Calculated properties

P63mc BeO(0001)B on P63/mmc WS2(0001), fit 2 | r2SCAN+rVV10 with HSE06 band edges | valence band offset E<sub>v</sub>(film) − E<sub>v</sub>(substrate) -2.19 eV | conduction band offset E<sub>c</sub>(film) − E<sub>c</sub>(substrate) 5.90 eV
cubic SrTiO<sub>3</sub>(110)/tetragonal SnO<sub>2</sub>(110) heterointerface | r2SCAN+rVV10 with HSE06 band edges | valence band offset E<sub>v</sub>(film) − E<sub>v</sub>(substrate) 0.927 eV | conduction band offset E<sub>c</sub>(film) − E<sub>c</sub>(substrate) 1.41 eV; vs measured: the interface of SnO2 with SrTiO3: valence band offset = 0.85 eV (SrTiO3's edge is the higher)
PrGaSi (space group P-6m2) | r²SCAN | B<sub>0</sub> 86 GPa
cubic NaF(100)/orthorhombic SiB<sub>3</sub>(100) heterointerface | r2SCAN+rVV10 with HSE06 band edges | valence band offset E<sub>v</sub>(film) − E<sub>v</sub>(substrate) -4.36 eV | conduction band offset E<sub>c</sub>(film) − E<sub>c</sub>(substrate) 2.28 eV
GaSb/In0.5625Al0.4375As on In0.5625Ga0.4375As(110) | HSE06 + SOC | conduction band offset E<sub>c</sub>(second layer) − E<sub>c</sub>(first layer) -0.248 eV | valence band offset E<sub>v</sub>(first layer) − E<sub>v</sub>(second layer) 1.13 eV | calculated E<sub>g</sub>(first layer) 0.412 eV | calculated E<sub>g</sub>(second layer) 1.29 eV
Cmcm NaAlF4(010) on C2/c BiO2(100) | r2SCAN+rVV10 with HSE06 band edges | valence band offset E<sub>v</sub>(film) − E<sub>v</sub>(substrate) -2.65 eV | conduction band offset E<sub>c</sub>(film) − E<sub>c</sub>(substrate) 4.33 eV
orthorhombic ZrO<sub>2</sub>(110)/orthorhombic BaI<sub>2</sub>(101) | r2SCAN+rVV10 | ideal work of separation (W<sub>sep</sub>) 0.727 J/m² | shortest distance across the interface 2.49 angstrom | interface dipole potential step ΔV -0.0810 eV
Co1 Si1 Ta1 (space group Pnma, No. 62) | PBEsol | B<sub>0</sub> 251 GPa
Fm-3m SrO(100) on I-4 ZnGa2S4(100) | r2SCAN+rVV10 | ideal work of separation (W<sub>sep</sub>) 0.312 J/m² | shortest distance across the interface 3.20 angstrom | interface dipole potential step ΔV -0.625 eV
hexagonal Ti(0001)/cubic CuI(111)A, coincidence cell 2 | r2SCAN+rVV10 | shortest distance across the interface 2.43 angstrom | interface dipole potential step ΔV 1.34 eV
Zr/SiGe(110) contact | r2SCAN with HSE06 band edges | n-type Schottky barrier height 0.667 eV | p-type Schottky barrier height 0.367 eV
Fm-3m Ag(111) on Fm-3m CaO(100) | r2SCAN+rVV10 (remark: this method failed a lab check: work of separation) | ideal work of separation (W<sub>sep</sub>) 0.737 J/m²
tetragonal W<sub>5</sub>Si<sub>3</sub>(100)/tetragonal CaCrO<sub>4</sub>(110) | r2SCAN+rVV10 (remark: this method failed a lab check: work of separation) | ideal work of separation (W<sub>sep</sub>) 1.29 J/m²
R-3m LiRhO2(10-14) on I-4 InPS4(100) | r2SCAN+rVV10 with HSE06 band edges | valence band offset E<sub>v</sub>(film) − E<sub>v</sub>(substrate) 0.188 eV | conduction band offset E<sub>c</sub>(film) − E<sub>c</sub>(substrate) 0.105 eV
I4/mmm In(101) on Pnma CsPbBr3(010) | r2SCAN+rVV10 | shortest distance across the interface 3.07 angstrom | interface dipole potential step ΔV -0.532 eV
P63mc CdS(10-10) on R-3m SrCN2(11-20) | r2SCAN+rVV10 with HSE06 band edges | valence band offset E<sub>v</sub>(film) − E<sub>v</sub>(substrate) -0.191 eV | conduction band offset E<sub>c</sub>(film) − E<sub>c</sub>(substrate) -2.41 eV
Pm-3n Nb3Ge(100) on I4/mmm Ca4P2O(001) | r2SCAN+rVV10 | shortest distance across the interface 2.52 angstrom | interface dipole potential step ΔV 1.40 eV
GaGeSe in bilayer form | r2SCAN+rVV10 | normal stiffness per unit area 41.9 GPa/nm | interlayer sliding stiffness 12.3 GPa/nm | vdW gap between facing atomic planes 3.26 angstrom
cubic MgO(100)/SiC(110) [F-43m] heterointerface | r2SCAN+rVV10 with HSE06 band edges | valence band offset E<sub>v</sub>(film) − E<sub>v</sub>(substrate) -2.02 eV | conduction band offset E<sub>c</sub>(film) − E<sub>c</sub>(substrate) 2.45 eV; vs measured: the interface of MgO with SiC (4H): valence band offset = 3.65 eV (in size, 8 degree miscut substrate, photoemission), conduction band offset = 0.92 eV (in size, 8 degree miscut substrate, photoemission)
Au<sub>3</sub>Ti/amorphous ZrO<sub>2</sub> gate stack | r2SCAN with HSE06 band edges (remark: a learned potential made the glass; doubtful) | p-type Schottky barrier height 3.77 eV
TiAl(101) on HfO2(210) (polar orthorhombic hafnia structure) | r2SCAN+rVV10 | interface spacing 1.91 angstrom
cubic Li<sub>2</sub>Se(110)/tetragonal Pb<sub>2</sub>ZrTiO<sub>6</sub>(110) [perovskite (100)] heterointerface | r2SCAN+rVV10 with HSE06 band edges | valence band offset E<sub>v</sub>(film) − E<sub>v</sub>(substrate) 1.36 eV
trigonal HfS<sub>2</sub>(0001)/orthorhombic Zn<sub>2</sub>SnO<sub>4</sub>(101) [spinel (111)] | r2SCAN+rVV10 | ideal work of separation (W<sub>sep</sub>) 0.623 J/m² | shortest distance across the interface 2.19 angstrom | interface dipole potential step ΔV 0.273 eV
Fm-3m Au(110) on Pnma YScO3(001) | r2SCAN+rVV10 (remark: this method failed a lab check: work of separation) | ideal work of separation (W<sub>sep</sub>) 1.17 J/m²
3R-copper gallium oxide, partner: Ag(001) | r2SCAN+rVV10 | work of adhesion to Ag(001) (r2SCAN+rVV10) 0.99 J/m²
cubic PbF<sub>2</sub>(111)/monoclinic As<sub>2</sub>Te<sub>3</sub>(001) | r2SCAN+rVV10 | ideal work of separation (W<sub>sep</sub>) 0.296 J/m² | shortest distance across the interface 2.91 angstrom | interface dipole potential step ΔV 0.180 eV
tetragonal Ti<sub>5</sub>Si<sub>4</sub>(001)/cubic KBr(100) | r2SCAN+rVV10 | shortest distance across the interface 2.62 angstrom | interface dipole potential step ΔV 1.56 eV
Al0.375Ga0.625N/In0.25Ga0.75N on In0.125Ga0.875N(0001) | HSE06 + SOC | conduction band offset E<sub>c</sub>(second layer) − E<sub>c</sub>(first layer) -0.997 eV | calculated E<sub>g</sub>(first layer) 3.64 eV | calculated E<sub>g</sub>(second layer) 2.29 eV
Cs3 Ge9 Na1 (space group P4, No. 75) | HSE06 | calculated direct band gap 1.53 eV
cubic KZnF<sub>3</sub>(100)/orthorhombic PbZrO<sub>3</sub>(100), coincidence cell 3 | r2SCAN+rVV10 | ideal work of separation (W<sub>sep</sub>) 0.814 J/m² | shortest distance across the interface 1.96 angstrom | interface dipole potential step ΔV 0.535 eV
cubic ZnTe(100)/tetragonal Cu<sub>2</sub>CdSiTe<sub>4</sub>(001) heterointerface | r2SCAN+rVV10 with HSE06 band edges | valence band offset E<sub>v</sub>(film) − E<sub>v</sub>(substrate) 0.335 eV | conduction band offset E<sub>c</sub>(film) − E<sub>c</sub>(substrate) 1.23 eV
cubic CsF(110)/cubic InAs(110) heterointerface, coincidence cell 3 | r2SCAN+rVV10 with HSE06 band edges | valence band offset E<sub>v</sub>(film) − E<sub>v</sub>(substrate) -4.74 eV | conduction band offset E<sub>c</sub>(film) − E<sub>c</sub>(substrate) 2.32 eV